First-principles data

DFT-PBEsol run on BaIr₂P₂ (#139), Rb atom occupying a Ba lattice site, 1 in 5 finished: cell parameter a = 3.936 angstrom, c-axis length = 12.63 angstrom, average distance from the dopant site to its 20 nearest neighbors = 3.610 angstrom, ΔV/V (per-atom volumes) = 0.774 %
DFT-PBEsol run on Bi₂Sb₄Se₉, sheet (remark: doubtful: the cell and its end members may not have kept one structure) finished: enthalpy of mixing from the two-dimensional end members Bi₂Se₃ and Sb₂Se₃ of the same structure type = -1.327 meV/atom
PBEsol+D3(BJ) run on In₂GaN₃ (#156), Mg atom occupying an In lattice site (site 2 of 2), 25% Mg finished: calculated widest DOS gap near the Fermi level EF = 0.284 eV, calculated ε(lowest unoccupied) − ε(highest occupied) = 0.000 eV
DFT-r2SCAN run on tetragonal zirconium dioxide, (101) facet, 11.8 Å film finished: mean nearest-neighbour distance = 2.067 angstrom, extent of the slab's atomic coordinates along the surface normal = 10.52 angstrom, closest atom–atom distance = 2.036 angstrom
DFT-r2SCAN run on Si5C7 (P1) finished: direction-averaged hole mass mh (harmonic mean) = 0.360 m0
optB86b-vdW run on MoSi2, (001) film, about 8 Å thick, with Al for the outermost Si finished: work function Φ = 3.5 eV
MACE-MPA-0 (machine-learned potential) run on Be (beryllium) (#194), neutral vacancy, 72-atom cell, from the pure elements finished: defect formation energy = 0.8 eV; vs experimental value: Be (hcp, P63/mmc): vacancy formation energy = 0.86 eV
rSCAN run on CaBi2 (Cmcm), (001) surface, 6.8 Å film (remark: doubtful: it includes the strain energy of another functional's geometry) finished: surface energy per unit area = 0.6 J m⁻²
DFT-PBE run on NiSi₂ (nickel disilicide) (#164), (0001) facet, 10.6 Å film (remark: doubtful: it includes the strain energy of another functional's geometry) finished: surface energy per unit area = 1.4 J m⁻²
MS2 run on ordered GaP₀.₅As₀.₅ (#31), (100) facet, 4.0 Å film finished: CBM depth below vacuum = 3.8 eV
DFT-PBE run on WSiC₂ (#186), neutral C vacancy (3-fold site), 32-atom cell, from the pure elements finished: defect formation energy = 1.8 eV
DFT-PBE run on ordered KTa₀.₅Nb₀.₅O₃ (#225), Hg atom occupying a K lattice site, 1 in 6 (remark: doubtful) finished: net μ_spin per cell = 0.379 Bohr magnetons, maximum site-projected spin moment = 0.175 Bohr magnetons
DFT-PBEsol run on TaGeSi (#153), (0001) facet, 13.3 Å film finished: N(E) within ~0.2 eV of EF = 0.625 states/eV per atom
PBE+D3(BJ) run on SnSSe (#11), sheet, 1 layer finished: mean nearest-neighbour distance = 2.627 angstrom, thickness d from the bottommost to the topmost atom = 3.244 angstrom, cell parameter a = 3.742 angstrom, b-axis length = 6.465 angstrom
DFT-PBE run on WNi4 (I4/m), (001) surface, 5.3 Å film finished: mean nearest-neighbour distance = 2.458 angstrom, extent of the slab's atomic coordinates along the surface normal = 3.471 angstrom, closest atom–atom distance = 2.451 angstrom
DFT-PBE run on chalcopyrite magnesium silicon nitride, (110) facet, 4.9 Å film finished: CBM depth below vacuum = 3.0 eV
DFT-PBE run on W (tungsten), (001) film, about 14 Å thick, with Ta for the outermost W finished: mean nearest-neighbour distance = 2.743 angstrom, thickness d from the bottommost to the topmost atom = 12.65 angstrom, substituent–host NN distance in the slab = 2.731 angstrom
DFT (LDA) run on α-bismuth ferrite, neutral Bi vacancy, 30-atom cell finished: calculated ε(lowest unoccupied) − ε(highest occupied) = 0.000 eV
DFT-PBE run on ordered Mg₀.₂Zn₀.₈O (#8), neutral O interstitial, 30-atom cell finished: maximum host-atom displacement Δr_max = 0.786 angstrom
r²SCAN+rVV10 run on Cs2MnTe2 (C2/c), Ba substituting for Cs, 1 in 12 (remark: doubtful) finished: net μ_spin per cell = 0.000 Bohr magnetons, maximum site-projected spin moment = 4.344 Bohr magnetons
DFT-PBE run on ordered Ge₁.₅Si₁.₅N₄ (#5), Al atom occupying a Si lattice site (site 2 of 2), 1 in 6 finished: substitution energy = 0.7 eV
DFT-PBEsol run on LuGa₂AlO₆ (#146), Mg atom occupying an Al lattice site, 1 in 4 finished: net μ_spin per cell = 1 Bohr magnetons, maximum site-projected spin moment = 0.071 Bohr magnetons
DFT-PBEsol run on GeSi₂N₄ (#74), C atom occupying a N lattice site (next to 1 Ge and 3 Si), 6.25% C finished: cell parameter a = 5.582 angstrom, b-axis length = 5.647 angstrom, c-axis length = 7.945 angstrom, average distance from the dopant site to its 4 nearest neighbors = 1.938 angstrom, ΔV/V (per-atom volumes) = 1.102 %
DFT-PBEsol run on Zr₄C₃N (#166) finished: cell parameter a = 3.288 angstrom, c-axis length = 32.15 angstrom
optB88-vdW run on ordered WS₁.₅Se₀.₅ (#187), neutral W vacancy (site 3 of 3), 36-atom cell (remark: doubtful: the moment doesn't fit the electron count, so bands are partly filled on this k-mesh) finished: net μ_spin per cell = 0.625 Bohr magnetons, maximum site-projected spin moment = 0.101 Bohr magnetons
r²SCAN+D3(BJ)-ATM run on ordered Sn₀.₅Ge₀.₂₅Si₀.₂₅O₂ (#44) finished: V/N = 10 Å3/atom
PET-MAD-S 1.6 (machine-learned potential) run on ordered Hf₀.₂Ti₀.₈N (#71), (001) facet, 22.7 Å film finished: surface energy per unit area = 3.0 J m⁻²
DFT-r2SCAN run on ordered Sr₃Al₀.₅Ga₀.₅N₃ (#174), Si atom occupying a N lattice site (next to 1 Ga), 1 in 12 finished: cell parameter a = 7.716 angstrom, c-axis length = 5.428 angstrom, mean dopant–nearest-neighbour distance = 2.333 angstrom, ΔV/V (per-atom volumes) = 6.152 %
DFT-r2SCAN run on ordered Ga₀.₅Al₀.₅P (#156), neutral Ga vacancy, 36-atom cell finished: average outward breathing displacement of the defect's nearest neighbours = -0.023 angstrom, maximum host-atom displacement Δr_max = 0.042 angstrom
DFT (LDA) run on zinc-blende CdS (F-43m), (110) surface, 6.2 Å film finished: valence band maximum below the vacuum level = 5.9 eV; vs experimental value: CdS (phase not stated): ionisation energy = 6.7 eV (single crystal, (110) face, 1x1 surface)
DFT-PBE run on CoPt2NiSi2 (R3m), (11-20) surface, 3.9 Å film finished: work function Φ = 4.7 eV
DFT-r2SCAN run on CrAu₃ (#221), (111) facet, 4.7 Å film finished: total magnetic moment per atom = 1.1 Bohr magnetons per atom